Calculated properties

1. amorphous Al2O3 on an amorphous InGaZnO4 substrate, O atom (bonded to 3 Al at 1.80 to 1.90 Å; 2.8 Å from the defect's centre; 1.0 Å into the amorphous Al2O3 from the interface) at an O vacancy with added F (charge +1; 0.9 Å into the amorphous Al2O3 from the interface) in a stack: PBEsol ΔSCF on HSE06 geometries (remark: atoms' shifts narrowly missed their lab check; one small model of the interface; includes a wider rearrangement of the stack; atoms move off their sites) O 1s BE shift vs. the same atom without the defect 1.57 eV, initial-state term of ΔE_B(O 1s) relative to the same atom in the defect-free model 1.41 eV, final-state term of ΔE_B(O 1s) relative to the same atom in the defect-free model 0.16 eV
2. TiN(111) capped by a complete NH layer occupying the next N layer's sites, reaction N-H* + AlMe2(OiPr) → N-AlMe(OiPr)* + CH4 (first ligand exchange), A = 0.93 nm² per surface cell: rev-vdW-DF2//r2SCAN+rVV10 (remark: not checked against measurements) pre-reaction adsorption energy, negative when bound -1.16 eV, reaction energy from separated reactants to separated products -2.05 eV, energy change from separated reactants to products still adsorbed on the surface -2.25 eV, energy cost of desorbing the gaseous product from the surface 0.20 eV